Computed values

wurtzite GaN [P6_3mc], complex of nitrogen-site oxygen and fluorine at an interstitial site, charge +1, spin 1/2, about C1 symmetry, nucleus: Ga with 4 N at 1.95 to 1.96 Å, 2.7 Å from the atom with the most spin | PBEsol on HSE06 geometries (remark: this charge is never the stable one; the isotropic part lacks core polarization) | ⁶⁹Ga isotropic hyperfine coupling -12.9 MHz | axial hyperfine coupling constant b of ⁶⁹Ga (with A∥ = a + 2b) 0.83 MHz